DFT results

MgFeNi₂C (space group P4/mmm) by r2SCAN meta-GGA -> nearest neighbours (Fe–C) 1.90 Å, nearest neighbours (Ni–C) 1.91 Å, nearest neighbours (Mg–Ni) 2.69 Å
CsIn₂NpBr₆ (space group R3) by r²SCAN+U -> nearest neighbours (Np–Br) 2.89 Å, nearest neighbours (In–Br) 3.21 Å, nearest neighbours (Cs–Br) 3.57 Å
Rb2VTe2S (space group P-1) by r²SCAN+rVV10 -> nearest neighbours (V–S) 2.22 Å, nearest neighbours (V–Te) 2.49 Å, nearest neighbours (Rb–S) 3.39 Å
Li₂PdF₅ (space group Cmcm) by r2SCAN meta-GGA -> nearest neighbours (Li–F) 1.89 Å, nearest neighbours (Pd–F) 1.95 Å